DFT results

Formula	Symmetry	System	Method	Remark	Result
Ba2OI2	Ibam	hole transport	r2SCAN+SOC	-	S at carrier concentration 1e+18 cm⁻³ and T = 900 K 765 μV/K; S at carrier concentration 1e+19 cm⁻³ and T = 900 K 567 μV/K; S at carrier concentration 1e+20 cm⁻³ and T = 900 K 371 μV/K; S at carrier concentration 1e+21 cm⁻³ and T = 900 K 185 μV/K
ScAgGe	P-62m	electrons	HSE06+SOC	-	S at carrier concentration 1e+18 cm⁻³ and T = 900 K 7 μV/K; S at carrier concentration 1e+19 cm⁻³ and T = 900 K 6 μV/K; S at carrier concentration 1e+20 cm⁻³ and T = 900 K 0 μV/K; S at carrier concentration 1e+21 cm⁻³ and T = 900 K -29 μV/K
Zn2Ge3O8	P4332	hole transport	r2SCAN+SOC	The holes are so heavy that they may hop rather than move in bands, which the calculation assumes	S at carrier concentration 1e+18 cm⁻³ and T = 900 K 875 μV/K; S at carrier concentration 1e+19 cm⁻³ and T = 900 K 676 μV/K; S at carrier concentration 1e+20 cm⁻³ and T = 900 K 478 μV/K; S at carrier concentration 1e+21 cm⁻³ and T = 900 K 281 μV/K
Sc3AlO6	R-3	CB electrons	HSE06+SOC	-	S at carrier concentration 1e+18 cm⁻³ and T = 900 K -826 μV/K; S at carrier concentration 1e+19 cm⁻³ and T = 900 K -628 μV/K; S at carrier concentration 1e+20 cm⁻³ and T = 900 K -430 μV/K; S at carrier concentration 1e+21 cm⁻³ and T = 900 K -238 μV/K
Be2Ge2AsP3	C2	CB electrons	r2SCAN+SOC	The undoped crystal's own electrons and holes change the coefficient by 10 μV/K or more up to 10¹⁸ per cm³ at 900 K, and the second set's often at heavier doping and lower temperature too. Those values hang on the gap, and on giving electrons and holes the same relaxation time. r2SCAN usually makes a gap too narrow. HSE06 gives these bands a gap of 1.44 eV	S at carrier concentration 1e+18 cm⁻³ and T = 900 K -577 μV/K; S at carrier concentration 1e+19 cm⁻³ and T = 900 K -413 μV/K; S at carrier concentration 1e+20 cm⁻³ and T = 900 K -230 μV/K; S at carrier concentration 1e+21 cm⁻³ and T = 900 K -108 μV/K
CdSc2S4 thiospinel	-	CB electrons	r2SCAN+SOC	-	S at carrier concentration 1e+18 cm⁻³ and T = 900 K -497 μV/K; S at carrier concentration 1e+19 cm⁻³ and T = 900 K -302 μV/K; S at carrier concentration 1e+20 cm⁻³ and T = 900 K -134 μV/K
BaHfN2	P4/nmm	CB electrons	r2SCAN+SOC	-	S at carrier concentration 1e+18 cm⁻³ and T = 900 K -580 μV/K; S at carrier concentration 1e+19 cm⁻³ and T = 900 K -382 μV/K; S at carrier concentration 1e+20 cm⁻³ and T = 900 K -194 μV/K; S at carrier concentration 1e+21 cm⁻³ and T = 900 K -86 μV/K
TlCuPS3	P21/c	electrons	r2SCAN+SOC	-	S at carrier concentration 1e+18 cm⁻³ and T = 900 K -628 μV/K; S at carrier concentration 1e+19 cm⁻³ and T = 900 K -432 μV/K; S at carrier concentration 1e+20 cm⁻³ and T = 900 K -246 μV/K; S at carrier concentration 1e+21 cm⁻³ and T = 900 K -95 μV/K
lanthanum scandate (LaScO3)	R-3c	CB electrons	HSE06+SOC	-	S at carrier concentration 1e+18 cm⁻³ and T = 900 K -723 μV/K; S at carrier concentration 1e+19 cm⁻³ and T = 900 K -525 μV/K; S at carrier concentration 1e+20 cm⁻³ and T = 900 K -334 μV/K; S at carrier concentration 1e+21 cm⁻³ and T = 900 K -176 μV/K
Au2TeS	Cm	CB electrons	HSE06+SOC	-	S at carrier concentration 1e+18 cm⁻³ and T = 900 K -32 μV/K; S at carrier concentration 1e+19 cm⁻³ and T = 900 K -38 μV/K; S at carrier concentration 1e+20 cm⁻³ and T = 900 K -87 μV/K; S at carrier concentration 1e+21 cm⁻³ and T = 900 K -59 μV/K
Na3BiO(OH)4·2H2O	P-1	CB electrons	HSE06+SOC	-	S at carrier concentration 1e+18 cm⁻³ and T = 900 K -711 μV/K; S at carrier concentration 1e+19 cm⁻³ and T = 900 K -512 μV/K; S at carrier concentration 1e+20 cm⁻³ and T = 900 K -314 μV/K; S at carrier concentration 1e+21 cm⁻³ and T = 900 K -111 μV/K
K3Rh(C2O4)2Cl2·4H2O	C2/m	electrons	r2SCAN+SOC	The electrons are so heavy that they may hop rather than move in bands, which the calculation assumes	S at carrier concentration 1e+18 cm⁻³ and T = 900 K -744 μV/K; S at carrier concentration 1e+19 cm⁻³ and T = 900 K -546 μV/K; S at carrier concentration 1e+20 cm⁻³ and T = 900 K -346 μV/K; S at carrier concentration 1e+21 cm⁻³ and T = 900 K -131 μV/K